DFT results

| Compound | Space group | System | Functional | Remark | Result |
|---|---|---|---|---|---|
| rhombohedral BaTiO3 | R3m | Sr on Ti's site, in the growth that favours it most, with chemical potentials relative to the elements of -5.06 eV for Sr and -8.9 eV for Ti | r²SCAN with HSE06 band edges | not checked against measurements | formation energy with Fermi level at valence band top (charge 0) 3.39 eV |
| stibnite Sb2S3 | Pnma | Nb on Sb's site, on the 4c site with 5 S neighbours at a mean 2.70 Å, in the growth that favours it most, with chemical potentials relative to the elements of -2.69 eV for Nb and 0 eV for Sb | r²SCAN+rVV10 with HSE06 band edges | not checked against measurements | formation energy with Fermi level at valence band top (charge -4) 7.69 eV; formation energy with Fermi level in mid gap 1.08 eV |
| Ga7AlAs8 | F-43m | Rh on Ga's site, an ordered alloy, on the 4a site with 4 As neighbours at a mean 2.46 Å, in the growth that favours it most, with chemical potentials relative to the elements of -1.3 eV for Rh and -0.68 eV for Ga | r²SCAN with HSE06 band edges | not checked against measurements | formation energy with Fermi level at valence band top (charge +2) 1.96 eV; formation energy with Fermi level at valence band top (charge +1) 2.00 eV; formation energy with Fermi level at valence band top (charge 0) 2.62 eV; formation energy with Fermi level at valence band top (charge -1) 3.48 eV; formation energy with Fermi level at valence band top (charge -2) 4.89 eV; formation energy with Fermi level in mid gap 2.62 eV |
| α-MoO$_3$ | Pnma, No. 62 | argon at an interstitial site (Ar$_\text{i}$), in the growth that favours it most, with chemical potentials relative to the elements of 0 eV for Ar | r²SCAN+rVV10 with HSE06 band edges | a lower state may be missing; not converged with the cell's size; not checked against measurements | formation energy with Fermi level at valence band top (charge +2) 0.48 eV; formation energy with Fermi level at valence band top (charge +1) 2.34 eV; formation energy with Fermi level at valence band top (charge 0) 3.45 eV; formation energy with Fermi level in mid gap 3.45 eV |
| CdMg$_3$Te$_4$ | P$\bar{4}$3m, No. 215 | oxygen at an interstitial site (O$_\text{i}$), an ordered alloy, in the growth that favours it most, with chemical potentials relative to the elements of -4.09 eV for O | r²SCAN+rVV10 with HSE06 band edges | a lower state may be missing; not checked against measurements | formation energy with Fermi level at valence band top (charge +1) 2.59 eV; formation energy with Fermi level at valence band top (charge 0) 2.87 eV; formation energy with Fermi level at valence band top (charge -2) 5.52 eV; formation energy with Fermi level in mid gap 2.76 eV |
| ZrHfO$_4$ | P2$_1$, No. 4 | rhodium on the zirconium site (Rh$_\text{Zr}$), an ordered alloy, with the pure elements as reservoirs | DFT-HSE06 | a hybrid suits this metal reservoir poorly; not checked against measurements | formation energy with Fermi level at valence band top (charge -2) 15.30 eV; formation energy with Fermi level at valence band top (charge -3) 19.46 eV |
| ZrPbO$_3$ | Pbam, No. 55 | silver at an interstitial site (Ag$_\text{i}$), in the growth that favours it most, with chemical potentials relative to the elements of 0 eV for Ag | r²SCAN with HSE06 band edges | a lower state may be missing; not checked against measurements | formation energy with Fermi level at valence band top (charge +3) -1.18 eV; formation energy with Fermi level at valence band top (charge +2) -0.38 eV; formation energy with Fermi level at valence band top (charge +1) 0.39 eV; formation energy with Fermi level at valence band top (charge 0) 3.99 eV; formation energy with Fermi level at valence band top (charge -1) 7.00 eV; formation energy with Fermi level in mid gap 2.31 eV |
| bixbyite Dy$_2$O$_3$ | - | tantalum on the dysprosium site (Ta$_\text{Dy}$), on the 24d site with 6 O neighbours at a mean 2.28 Å, in the growth that favours it most, with chemical potentials relative to the elements of 0 eV for Ta and -2.35 eV for Dy | r²SCAN with HSE06 band edges | the guest's 4f shell is frozen; not checked against measurements | formation energy with Fermi level at valence band top (charge +1) -2.40 eV; formation energy with Fermi level at valence band top (charge 0) 2.23 eV; formation energy with Fermi level in mid gap -1.55 eV |
| AlGa$_3$P$_4$ | P$\bar{4}$3m, No. 215 | tungsten on the aluminum site (W$_\text{Al}$), an ordered alloy, in the growth that favours it most, with chemical potentials relative to the elements of 0 eV for W and -0.65 eV for Al | r²SCAN with HSE06 band edges | not checked against measurements | formation energy with Fermi level at valence band top (charge -3) 9.90 eV; formation energy with Fermi level in mid gap 2.85 eV |